BeCaSnSiP4 (space group I-4)
functional: DFT-PBEsol
remark: doubtful
harmonic mean of the directional hole effective masses: 0.526 m₀

Cs2AuI (space group R3m)
functional: DFT (r2SCAN)
remark: doubtful
harmonic mean of the directional hole effective masses: 3.688 m₀

Al5N2P3 (space group Imm2)
functional: DFT (r2SCAN)
harmonic mean of the directional hole effective masses: 0.461 m₀

CaHg3F8 (space group Pm-3m)
functional: DFT-PBEsol
remark: doubtful
harmonic mean of the directional hole effective masses: 2.476 m₀

Li2SnPbBr6 (space group Pm)
functional: GAM
harmonic mean of the directional hole effective masses: 2.195 m₀

Cs2ThBr5I (space group I4mm)
functional: DFT-PBEsol
harmonic mean of the directional hole effective masses: 1.046 m₀

RaP2O6 (space group P-31m)
functional: r²SCAN+D3(BJ)
remark: doubtful
harmonic mean of the directional hole effective masses: 2.739 m₀

K3Na3Sb2AsH3 (space group R3)
functional: optB88-vdW
harmonic mean of the directional hole effective masses: 0.738 m₀

Ba2MgAlBO6 (space group R3m)
functional: LMBJ
harmonic mean of the directional hole effective masses: 1.553 m₀

Cd2Zn4SeS5 (space group P1)
functional: DFT (r2SCAN)
harmonic mean of the directional hole effective masses: 0.368 m₀
largest normal-mode wavenumber at the simulation cell's Brillouin-zone center: 322.6 cm⁻¹
energy relative to the composition-weighted average of CdZn2Se3 and CdZn2S3 in their Cc forms: 3.559 meV per atom

RbIF6 (space group R-3)
functional: DFT-PBEsol
remark: doubtful
harmonic mean of the directional hole effective masses: 5.601 m₀

BeCd3TeSe3 (space group R3m)
functional: BEEF-vdW
remark: doubtful
harmonic mean of the directional hole effective masses: 0.285 m₀

MgAl4As4Se (space group R3m)
functional: DFT-PBEsol
harmonic mean of the directional hole effective masses: 0.309 m₀

Li2MgCdBiSb (space group Pmm2)
functional: DFT (r2SCAN)
harmonic mean of the directional hole effective masses: 0.143 m₀

RbKAuP (space group Ama2)
functional: hybrid DFT (HSE06)
remark: doubtful
harmonic mean of the directional hole effective masses: 1.698 m₀

CuAuZnSiSe4 (space group I-4)
functional: DFT (r2SCAN)
harmonic mean of the directional hole effective masses: 0.254 m₀

AgMgInS3 (space group Cm)
functional: DFT-PBEsol
remark: doubtful
harmonic mean of the directional hole effective masses: 1.002 m₀

Al6WO12 (space group R-3)
functional: vdW-DF-cx
remark: doubtful
harmonic mean of the directional hole effective masses: 0.987 m₀

K2YBiSe4 (space group P2/m)
functional: r²SCAN+D3(BJ)-ATM
remark: doubtful
harmonic mean of the directional hole effective masses: 0.937 m₀

K3BrCl2F6 (space group C2/m)
functional: hybrid DFT (HSE06)
remark: doubtful
harmonic mean of the directional hole effective masses: 5.169 m₀

antiperovskite Mg3NBi
functional: DFT-PBEsol
harmonic mean of the directional hole effective masses: 0.113 m₀
VRH shear modulus G: 57.72 GPa
VRH Young's modulus: 138.6 GPa
elastic stiffness coefficient c11: 137.3 GPa
elastic stiffness coefficient c12: 47.27 GPa

HgGaAlS3Se (space group P1)
functional: MS2
harmonic mean of the directional hole effective masses: 0.473 m₀

MgHgSn2As4 (space group I-4)
functional: MGGAC
harmonic mean of the directional hole effective masses: 0.208 m₀

Na3AuO (space group Pm-3m)
functional: DFT (LDA)
harmonic mean of the directional hole effective masses: 0.598 m₀

NaBiF4 (space group P4/mmm)
functional: M11-L
harmonic mean of the directional hole effective masses: 5.682 m₀

Li6AsSb (space group P-6m2)
functional: TM
harmonic mean of the directional hole effective masses: 0.433 m₀

CdZn5S4Se2 (space group P3m1)
functional: DFT (r2SCAN)
harmonic mean of the directional hole effective masses: 0.410 m₀

RbRhSe2 (space group R-3m)
functional: revTPSS
harmonic mean of the directional hole effective masses: 1.118 m₀

CuGa3P2Se2 (space group P-4m2)
functional: DFT (r2SCAN)
harmonic mean of the directional hole effective masses: 0.312 m₀
VRH shear modulus G: 42.11 GPa
VRH Young's modulus: 107.3 GPa
elastic stiffness coefficient c11: 149.6 GPa
elastic stiffness coefficient c12: 31.39 GPa

Cd2HgZnTe4 (space group P-4m2)
functional: DFT-PBEsol
remark: doubtful: the gap is so narrow that the bands may be inverted
harmonic mean of the directional hole effective masses: 0.076 m₀

CaTlSeCl (space group R3m)
functional: DFT (r2SCAN)
harmonic mean of the directional hole effective masses: 0.716 m₀

ZnLaLuSiO6 (space group R3)
functional: DFT (r2SCAN)
remark: doubtful
harmonic mean of the directional hole effective masses: 2.136 m₀